Calculated properties

* SrThF6 (strontium thorium fluoride) (#187): PBE0 computed electronic band gap 8.82 eV
* intermetallic Ca2Pd2In (#127): r2SCAN meta-GGA modulus of elasticity in shear 23 GPa, Young modulus 62 GPa
* AgNiCrF6 (silver nickel chromium fluoride) (#216): r2SCAN+U cell volume per atom 13.1 A^3/atom
* TiVF6 (titanium vanadium fluoride) (#148): HSE06 hybrid DFT E_g^HSE06 1.37 eV